Task: estimate the HSE06 on r2SCAN geometries result for an O atom (bonded to 3 Ga; 2.74 Å from the defect) at an O vacancy (charge +2; the missing O was bonded to 3 Ga; nearest metals Ga at 2.2 Å, Ga at 2.6 Å, Ga at 2.9 Å, Ga at 3.1 Å and Ga at 3.1 Å) in amorphous In-Ga oxide (In:Ga = 1:5) (remark: such values missed their lab check; a learned potential made the glass).
Answer: nuclear quadrupole coupling constant C_Q of ¹⁷O 7.14 MHz

Task: estimate the RPBE on r2SCAN geometries result for vacancy-mediated hafnium diffusion in AlNi (Pm3̄m) (starting from Hf_Ni + V_Ni, lowest-energy pair with Hf moved to the Al site) (remark: not checked against measurements; the host rearranges differently round the pair and the lone vacancy).
Answer: vacancy–solute binding energy, positive for attraction 0.31 eV